Calculated properties

- BiSc3S6 [P2_1/m], temperature: 900, bands: hse06, doping: 19: r²SCAN's bands fitted to HSE06's (without spin-orbit coupling) HSE06 band gap of the band structure used (negative for band overlap) 2.42 eV
- ordered Cd0.8Zn0.2Se [R3m], temperature: 600, bands: hse06, doping: 21: r²SCAN's bands fitted to HSE06's (without spin-orbit coupling) HSE06 band gap of the band structure used (negative for band overlap) 1.58 eV